Computed values

monoclinic MgInAl10 (space group #12) by GGA-PBE => mean distance from In to its 12 nearest neighbours 2.970 Å, mean distance from Mg to its 12 nearest neighbours 2.915 Å
orthorhombic Au2Ag7In2Sn (space group #38) by GGA-PBEsol => mean distance from In to its 12 nearest neighbours 2.991 Å
monoclinic InAl (space group #6) by GGA-PBEsol => mean distance from In to its 12 nearest neighbours 3.173 Å